rSCAN run on Au2Ga2HfSr [P-6m2, No. 187] (remark: doubtful: it includes the strain energy of another functional's geometry) finished: E_f = -0.7 eV atom⁻¹